First-principles data

DLPNO-CCSD(T)/CBS//B3LYP-D4 plus ωB97M-V/SMD solvation predicts that the aqueous reaction HF + H8O12Si4 (SMILES O[Si]1(O)O[Si](O)(O)O[Si](O)(O)O[Si](O)(O)O1) → Si(OH)3(OSi(OH)2(OSi(OH)2(OSiF(OH)2))) (undissociated molecules at 1 mol/L in pure water, no explicit solvent) (remark: checked against only a few measurements; the continuum hydrates HF too weakly) has a Gibbs energy of reaction at 25 °C of -14.7 kJ/mol.
LC-ωPBE-D3(BJ)/SMD//B3LYP-D4 predicts that NH$_3$ + Si(OH)(OSiH$_3$)$_3$ → Si(OH)(NH$_2$)(OSiH$_3$)$_2$ + SiH$_3$(OH) (in water) (un-ionized molecules at 1 M in pure water, without explicit solvation) (remark: checked against only a few measurements) has a Gibbs energy of reaction at 25 °C of 49.7 kJ/mol.
ωB97M-V/C-PCM//B3LYP-D4 gives the aqueous process that converts H$_2$O + Sc(OH)$_2$(NHSc(OH)$_2$(H$_2$O))(H$_2$O) to Sc(OH)$_2$(NH$_2$)(H$_2$O) + Sc(OH)$_3$(H$_2$O) (un-ionized molecules at 1 M in pure water, without explicit solvation) (remark: checked against only a few measurements) a Gibbs energy of reaction at 25 °C of -45.6 kJ/mol.
PBE0-D3(BJ)/SMD//B3LYP-D4 gives SiF$_3$(NHSiH$_3$) + H$_2$O → SiH$_3$(NH$_2$) + SiF$_3$(OH) (in water) (un-ionized molecules at 1 M in pure water, without explicit solvation) (remark: checked against only a few measurements) a Gibbs energy of reaction at 25 °C of -28.5 kJ/mol.
DLPNO-CCSD(T)/CBS//B3LYP-D4 plus ωB97M-V/SMD solvation predicts that H$_2$O$_2$ + Si(OH)$_3$(SiH$_3$) → H$_2$O + Si(OH)$_3$(OSiH$_3$) (in water) (un-ionized molecules at 1 M in pure water, without explicit solvation) (remark: checked against only a few measurements) has a Gibbs energy of reaction at 25 °C of -557.8 kJ/mol.
LC-ωPBE-D3(BJ)/SMD//B3LYP-D4 predicts that the aqueous reaction H2O + [Si(OH)3(OB(OH)3)]⁻ → [B(OH)4]⁻ + Si(OH)4 (un-ionized molecules at 1 M in pure water, without explicit solvation) (remark: checked against only a few measurements) has a Gibbs energy of reaction at 25 °C of 10.7 kJ/mol.
ωB97M-V/C-PCM//B3LYP-D4 gives the aqueous reaction HF + Sc(OH)2(NHSc(OH)2(H2O))(H2O) → Sc(OH)2(NH2)(H2O) + ScF(OH)2(H2O) (undissociated molecules at 1 mol/L in pure water, no explicit solvent) (remark: checked against only a few measurements) a Gibbs energy of reaction at 25 °C of -108.2 kJ/mol.
r2SCAN-D4/SMD//B3LYP-D4 gives the aqueous reaction H2O + Si2H6 → SiH2(OH)(SiH3) + H2 (undissociated molecules at 1 mol/L in pure water, no explicit solvent) (remark: checked against only a few measurements) a Gibbs energy of reaction at 25 °C of -51.8 kJ/mol.
r2SCAN-D4/SMD//B3LYP-D4 gives H$_2$O$_2$ + Si(GeH$_3$)$_3$(OSiH$_3$) → H$_2$O + Si(GeH$_3$)$_2$(OGeH$_3$)(OSiH$_3$) (in water) (un-ionized molecules at 1 M in pure water, without explicit solvation) (remark: checked against only a few measurements) a Gibbs energy of reaction at 25 °C of -435.9 kJ/mol.
r2SCAN-D4/SMD//B3LYP-D4 predicts that the aqueous reaction H2O2 + Si2H6 → SiH3(OOH) + SiH4 (undissociated molecules at 1 mol/L in pure water, no explicit solvent) (remark: checked against only a few measurements) has a Gibbs energy of reaction at 25 °C of -58.6 kJ/mol.
ωB97M-V/C-PCM//B3LYP-D4 predicts that the aqueous reaction H3PO4 + Si(OH)3(OSiF(OH)2) → SiF(OH)2(OP(O)(OH)2) + Si(OH)4 (un-ionized molecules at 1 M in pure water, without explicit solvation) (remark: checked against only a few measurements) has a Gibbs energy of reaction at 25 °C of 17.3 kJ/mol.
PBE0-D3(BJ)/SMD//B3LYP-D4 predicts that the aqueous reaction HF + H16OSi10 (SMILES O[Si]12[SiH2][SiH]3[SiH2][SiH]([SiH2][SiH]([SiH2]3)[SiH2]1)[SiH2]2) → H17FOSi10 (SMILES O[Si]1(F)[SiH2][SiH]2[SiH2][SiH]([SiH3])[SiH2][SiH]([SiH2]2)[SiH2]1) (un-ionized molecules at 1 M in pure water, without explicit solvation) (remark: checked against only a few measurements; the continuum hydrates HF too weakly) has a Gibbs energy of reaction at 25 °C of -67.5 kJ/mol.
PBE0-D3(BJ)/SMD//B3LYP-D4 gives H$_2$O$_2$ + Ge(OH)(GeH$_3$)$_3$ → H$_2$O + Ge(OH)(GeH$_3$)$_2$(OGeH$_3$) (in water) (un-ionized molecules at 1 M in pure water, without explicit solvation) (remark: checked against only a few measurements) a Gibbs energy of reaction at 25 °C of -346.2 kJ/mol.
DLPNO-CCSD(T)/CBS//B3LYP-D4 plus ωB97M-V/SMD solvation predicts that the aqueous process that converts H$_2$O + Al(OH)$_2$(NHAl(OH)$_2$(H$_2$O))(H$_2$O) to Al(OH)$_2$(NH$_2$)(H$_2$O) + Al(OH)$_3$(H$_2$O) (un-ionized molecules at 1 M in pure water, without explicit solvation) (remark: checked against only a few measurements) has a Gibbs energy of reaction at 25 °C of -38.2 kJ/mol.
LC-ωPBE-D3(BJ)/SMD//B3LYP-D4 gives the aqueous reaction H2O + SiH(OH)2(OSiH3) → SiH3(OH) + SiH(OH)3 (undissociated molecules at 1 mol/L in pure water, no explicit solvent) (remark: checked against only a few measurements) a Gibbs energy of reaction at 25 °C of 5.9 kJ/mol.
ωB97M-V/C-PCM//B3LYP-D4 gives the aqueous reaction Si(OH)3(CH=CH2) + HF → CH2(=CH2) + SiF(OH)3 (un-ionized molecules at 1 M in pure water, without explicit solvation) (remark: checked against only a few measurements) a Gibbs energy of reaction at 25 °C of -141.1 kJ/mol.
ωB97M-V/SMD//B3LYP-D4 predicts that H$_2$O + SiH$_3$Cl → HCl + SiH$_3$(OH) (in water) (un-ionized molecules at 1 M in pure water, without explicit solvation) (remark: checked against only a few measurements) has a Gibbs energy of reaction at 25 °C of 5.7 kJ/mol and an electronic energy of reaction of 18.9 kJ/mol.
ωB97M-V/SMD//B3LYP-D4 predicts that the aqueous reaction H2SO4 + Ga(OH)2(OGa(OH)2(H2O))(H2O) → S(O)2(OH)(OGa(OH)2(H2O)) + Ga(OH)3(H2O) (un-ionized molecules at 1 M in pure water, without explicit solvation) (remark: checked against only a few measurements) has a Gibbs energy of reaction at 25 °C of -17.7 kJ/mol and an electronic energy of reaction of -25.6 kJ/mol.
LC-ωPBE-D3(BJ)/SMD//B3LYP-D4 predicts that the aqueous reaction SiHF(SiH3)2 + H2O2 → SiHF(SiH3)(OSiH3) + H2O (undissociated molecules at 1 mol/L in pure water, no explicit solvent) (remark: checked against only a few measurements) has a Gibbs energy of reaction at 25 °C of -516.3 kJ/mol.
DLPNO-CCSD(T)/CBS//B3LYP-D4 plus ωB97M-V/SMD solvation predicts that the aqueous reaction Si(NH2)2(NHSiH3)2 + H2O → SiH3(NH2) + Si(OH)(NH2)2(NHSiH3) (undissociated molecules at 1 mol/L in pure water, no explicit solvent) (remark: checked against only a few measurements) has a Gibbs energy of reaction at 25 °C of -37.4 kJ/mol.
DLPNO-CCSD(T)/CBS//B3LYP-D4 plus ωB97M-V/SMD solvation gives the aqueous reaction CH3COOH + Mo(O)2(OH)(OMo(O)2(OH)) → Mo(O)2(OH)(OC(O)(CH3)) + Mo(O)2(OH)2 (undissociated molecules at 1 mol/L in pure water, no explicit solvent) (remark: checked against only a few measurements) a Gibbs energy of reaction at 25 °C of 36.2 kJ/mol.
ωB97M-V/C-PCM//B3LYP-D4 predicts that the transformation of As(OH)$_2$(OAs(OH)$_2$) into As(OH)$_2$(OOH) and As(OH)$_3$ by reaction with H$_2$O$_2$ under aqueous conditions (un-ionized molecules at 1 M in pure water, without explicit solvation) (remark: checked against only a few measurements) has a Gibbs energy of reaction at 25 °C of 2.3 kJ/mol.
PBE0-D3(BJ)/SMD//B3LYP-D4 gives the aqueous reaction HF + Zr(OH)3(NHZrF3) → ZrF4 + Zr(OH)3(NH2) (undissociated molecules at 1 mol/L in pure water, no explicit solvent) (remark: checked against only a few measurements; the continuum hydrates HF too weakly) a Gibbs energy of reaction at 25 °C of -102.2 kJ/mol.
LC-ωPBE-D3(BJ)/SMD//B3LYP-D4 predicts that HF + SiH(OH)(SiH$_3$)$_2$ → SiHF(OH)(SiH$_3$) + SiH$_4$ (in water) (un-ionized molecules at 1 M in pure water, without explicit solvation) (remark: checked against only a few measurements; the continuum hydrates HF too weakly) has a Gibbs energy of reaction at 25 °C of -129.0 kJ/mol.